Computed values

* Ru4RhAl5 (space group P4/m): DFT (PBEsol) ρ(300 K) 9.3 μΩ·cm